Simulation summary

Formula	Symmetry	Case	Functional	Remark	Result
gaseous VI4	-	name: vanadium tetraiodide	ωB97M-V//ωB97X-D3(BJ)	-	change in the cation's energy on relaxing from the neutral's geometry -0.06 eV; change in the anion's energy on relaxing from the neutral's geometry -0.45 eV
surface reaction HCOOH(ads) + Cl(ads) → HCOO(ads) + HCl(ads) on Ir(111)	-	-	optB88-vdW//rev-vdW-DF2	not checked against measurements	reaction energy (each species adsorbed separately) 0.48 eV
amorphous In-Ga-Zn oxide (In:Ga:Zn = 2:1:2)	-	In atom (neighbours O at 2.07, 2.08, 2.14, 2.27 and 2.29 Å; nearest metal Ga at 3.00 Å; 5.42 Å from the defect) at an O vacancy (charge +1; the missing O was bonded to 2 In, 1 Ga and 1 Zn; nearest metals Ga at 1.8 Å, Zn at 1.9 Å, In at 2.7 Å, In at 2.8 Å and Zn at 3.3 Å)	r2SCAN	not checked against measurements; a learned potential made the glass; this method's Ga and In couplings were 30 to 70% too small in two measured radicals; the isotropic part lacks core polarization; this form is never the stable one in HSE06	isotropic ¹¹⁵In hyperfine coupling 38.3 MHz; principal ¹¹⁵In hyperfine value (smallest in size) 37.6 MHz; principal ¹¹⁵In hyperfine value (middle in size) 38.2 MHz; principal ¹¹⁵In hyperfine value (largest in size) 39.2 MHz
amorphous Si3N4 surface with 4.3 NH2 and 4.3 NH groups per nm² after MoOF4 reacts with N-H* to form N-MoOF3* and release HF	-	reaction MoOF3* + H2 → MoHOF2* + HF, 1.16 nm² supercell, gas pressure 10 Pa	transition-state theory on HSE06-D3(BJ)//r2SCAN+rVV10	not checked against measurements; an unconfirmed saddle; its edge-sharing tetrahedra may be unusually reactive; one patch of a glass that a learned potential made; the slab has a lower form; with estimated vibrations	Arrhenius activation energy of the reaction from the adsorbed state (250 °C) 1.56 eV; log10 of the rate constant of the reaction from the adsorbed state in s⁻¹ (250 °C) -3.1; log10 of the reverse rate constant in s⁻¹ (250 °C) 5.7; log10 of the reaction probability per collision (250 °C) -15.9
amorphous InGaZnO4 generated with a cooling rate of 270 K/ps	-	Ga atom (bonded to 4 O; 2.46 Å from the defect) at interstitial H (charge -1; as a hydroxyl; nearest metals Ga at 2.5 Å, In at 2.7 Å, Zn at 3.0 Å, In at 3.4 Å and In at 3.5 Å)	r2SCAN	not checked against measurements; a learned potential made the glass; it may ionize in a larger cell; metals trap two of the electrons, and in HSE06 such forms are almost never as stable as charge +1; without the cell's charged background, about 0.2 eV higher per unit of positive charge; with the core hole its sign may differ	initial-state Ga 1s binding-energy shift (relative to its element's mean in the defect-free film) 0.28 eV; initial-state Ga 1s binding-energy shift (relative to the same atom without the defect) 0.72 eV
monoclinic ZrO2	P21/c	interstitial H next to interstitial O, charge 0, spin 1/2, about C1 symmetry, nucleus: O with 1 H at 0.97 Å and 3 Zr at 2.28 to 2.40 Å, part of the defect, 2.04 Å from the atom with the most spin	r2SCAN on HSE06 geometries	this charge is never the stable one; in a test radical the isotropic part was over 25% off the all-electron value	isotropic ¹⁷O hyperfine coupling a -83.2 MHz; axial ¹⁷O hyperfine coupling b (A∥ = a + 2b) -44.0 MHz
gaseous Hf(GeH3)Cl3⁻	-	doublet, anion of: trichloro(germyl)hafnium	ωB97X-D3(BJ)	-	zero-point energy 0.684 eV; lowest harmonic wavenumber 44 cm-1; highest harmonic wavenumber 2041 cm-1
Cu3Au	Pm-3m	slip by 1/2[1-10] on (111), between atomic planes 2.12 Å apart, under 2% tensile biaxial strain in the plane	r2SCAN	-	slip vector length 2.693 Å
gas-phase ion-pair formation e⁻ + ReO2(NMe2) → ReO(NMe2)⁺ + O⁻ + e⁻	-	-	PBE0-D3(BJ)//ωB97X-D3(BJ)	not checked against measurements	thermochemical threshold energy at 0 K 12.99 eV
HCOO adsorbed on Ru(10-15)	-	-	rev-vdW-DF2	-	shortest bond from adsorbate O to surface Ru 2.06 Å; O-C bond length within the adsorbate 1.27 Å; C-H bond length within the adsorbate 1.10 Å
gaseous GaMe(OAc)	-	name: (acetato)(methyl)gallium	PBE0-D3(BJ)//ωB97X-D3(BJ)	not checked against measurements	vertical ionization energy 7.59 eV; adiabatic ionization energy 6.34 eV; vertical electron affinity 0.81 eV; adiabatic electron affinity 1.41 eV; anion vertical detachment energy 2.00 eV
amorphous oxide with a metal composition of In:Ga:Zn = 3:1:1	-	Ga atom (neighbours O at 1.83, 1.83 and 1.92 Å; nearest metal In at 3.05 Å; 1.63 Å from the defect) with the most spin in its sphere at an O vacancy (charge +1; the missing O was bonded to 2 In, 1 Ga and 1 Zn; nearest metals Ga at 1.6 Å, In at 2.2 Å, In at 2.3 Å, Zn at 2.6 Å and Ga at 3.2 Å)	r2SCAN	a learned potential made the glass; the structure isn't a minimum in HSE06; it may ionize in a larger cell; this form is never the stable one in HSE06	net s spin on the atom (in its PAW sphere) 0.110 electrons; net p spin on the atom (in its PAW sphere) 0.098 electrons; net d spin on the atom (in its PAW sphere) 0.003 electrons